Simulation summary

Compound & Space group & Functional & Remark & Result \\
\hline
Sc3BiN & Cmcm & r²SCAN & the magnetic order is undecided & maximum atomic magnetic moment μ_max 0.11 μB; magnetic polarization J 0.04 T; magnitude of the spin polarization at the Fermi level 24 % \\
La15TcO16Se4S8 & Pm & r²SCAN & - & modulus of rigidity (G) 32 GPa; elastic modulus 86 GPa \\